DFT results

## MoVSe4 in P-6m2
rVV10 results
volume: 21.2 Å³ per atom

## V6IrGe in Pm-3
hybrid DFT (HSE06) results
calculated band gap: 0.00 eV

## GeSi5C6 in P31m
MS2 results
remark: doubtful: it includes the strain energy of another functional's geometry
energy of formation: -0.17 eV per atom

## InGaB2N4 in Amm2
r2SCAN+D3(BJ)-ATM results
volume: 9.2 Å³ per atom

## Mg2SiO4 in Fddd
TASK results
calculated smallest direct gap: 6.993 eV
measured: Mg2SiO4 (forsterite, Pnma): band gap = 7.8 eV

## WF5 in C2/c, (001)-plane biaxial strain: +1.2%
r2SCAN+rVV10 results
longest distance from W to its first shell of neighbours: 1.980 Å
strain normal to the (001) plane: -0.178 %

## Mg2Cd3S3Te2 in R3m, uniaxially strained by +0.8% along [11-20]
DFT-LDA results
calculated band gap: 0.00 eV

## MnRh2Ga in Fm-3m, +1.5% uniaxial strain along [001]
DFT (r2SCAN) results
density of states within about 0.2 eV of the Fermi level: 0.575 states/eV per atom
mean Fermi velocity: 3.259 10⁵ m/s
spin polarisation near the Fermi level: 61.25 %
largest spin moment on one atom: 3.864 μB
energy relative to the unstrained cell: 1.642 meV/atom
uniaxial stress, positive in tension: 2.600 GPa

## In5P2AsSb2 in R3m
DFT (PBEsol) results
calculated band gap: 0.00 eV

## InCrO2 in R-3m
optB88-vdW results
density of states within about 0.2 eV of the Fermi level: 0.219 states/eV per atom
mean Fermi velocity: 2.074 10⁵ m/s
largest spin moment on one atom: 2.819 μB

## NbMo6 in R-3m
hybrid DFT (HSE06) results
energy of formation: -0.06 eV per atom

## In2S in R-3m
DFT (r2SCAN) results
volume: 25.3 Å³ per atom

## Mg2BeZnS4 in R3m, lattice fixed to that of Mg2BeCdS4
hybrid DFT (HSE06) results
calculated band gap: 3.76 eV

## AcScSeO6 in P312
DFT (r2SCAN) results
calculated smallest direct gap: 2.796 eV

## Sc2SSe2 in R-3m
rVV10 results
remark: without LO-TO splitting
top optical phonon: 296 cm⁻¹

## chalcopyrite ZnSiN2, (110)-plane biaxial strain: -1%
HISS results
lowest optical phonon at the zone centre (negative if imaginary): 197.2 cm⁻¹